Simulation summary

With BEEF-vdW, we obtain for CdI2-type SiS2 in P-3m1 (+1.5% biaxial strain in the (0001) plane) a lowest zone-centre optic mode frequency (negative when imaginary) of 223.1 cm⁻¹. With SevenNet-l3i5 (machine-learned potential), we obtain for Fe3PtB2 in Fmm2 a volume of 9.9 Å³/atom. Calculations on BiCs₂Mg₂P in P4mm, tetragonal with DFT (r2SCAN) yield a density of 4.570 g/cc, an avg. NN distance r_NN of 3.099 Å, a unit-cell edge length a of 4.759 Å, a c-axis lattice parameter of 8.893 Å and an avg. 1NN shell distance (Cs site) of 3.957 Å. With DFT (LDA), we obtain for silicon diselenide in Ibam, orthorhombic (lattice parameters set to SiS₂ values) (remark: doubtful: it relaxed to a cell whose proportions differ from the given one's by over 8%) a calculated E_g^dir of 1.323 eV. With hybrid DFT (HSE06), we obtain for CuRuSnZn in F4̄3m, cubic a volume of 15.0 Å³/atom. With PET-OMat-S (machine-learned potential), we obtain for Ag4Ti2S2Te3Se in P1 (remark: without LO-TO splitting) a highest Γ-point phonon frequency of 361 cm⁻¹. With HSE06+D3(BJ), we obtain for Cl₄NaOTa in C2, monoclinic a B_0 of 25 GPa. Calculations on MgO₃Zn₂ in P3̄m1, trigonal with DFT (PBEsol) yield a total energy with respect to the Imm2 structure of 27.32 meV atom⁻¹. With hybrid DFT (HSE06), we obtain for Ru₃W₄ in R3m, rhombohedral (lattice parameters set to W₄Mo₃ values) a density of states within about 0.2 eV of the Fermi energy of 0.525 states/eV per atom. With DFT (r2SCAN), we obtain for molybdenum mononitride in P6₃/mmc, hexagonal (uniaxially strained by +0.5% along [0001]) a lowest zone-centre optic mode frequency (negative when imaginary) of 112.0 cm⁻¹. With DFT (r2SCAN), we obtain for strontium aluminum niobate in I4/m, tetragonal (uniaxially strained by +1.2% along [110]) (remark: doubtful) a mean electronic dielectric constant ε_∞ of 4.236 and a n_∞ (orientational average) of 2.058. Calculations on Ba3Hf2O7 in I4/mmm with GW (G₀W₀@r²SCAN) yield a calculated E_gap of 5.04 eV. With HSE06+D3(BJ), we obtain for 1T-zirconium ditelluride (uniaxially strained by +1.5% along [11̄00]) a density of states within about 0.2 eV of the Fermi energy of 0.205 states/eV per atom, a Fermi-surface average of v_F of 5.079 10⁵ m/s, an E_strained − E_unstrained of 1.360 meV atom⁻¹ and a uniaxial stress (+ tensile, − compressive) of 1.153 GPa. Calculations on ordered In₀.₈Al₀.₂N in I4̄m2, tetragonal with GW (G₀W₀@r²SCAN) yield a calculated E_gap of 0.62 eV. With DFT (r2SCAN), we obtain for N₃Ta₄V₂ in C2/m, monoclinic a density of 12.96 g/cc, an avg. NN distance r_NN of 2.079 Å, a unit-cell edge length a of 5.104 Å, a cell parameter along the b axis of 9.031 Å, a c-axis lattice parameter of 4.834 Å and a conventional-cell β of 93.24 °. Calculations on Ag₂RuSc₃ in P4/mmm, tetragonal (uniaxially strained by +1% along [001]) with vdW-DF3-opt2 yield a density of states within about 0.2 eV of the Fermi energy of 0.720 states/eV per atom, an E_strained − E_unstrained of 0.541 meV atom⁻¹ and a uniaxial stress (+ tensile, − compressive) of 0.736 GPa.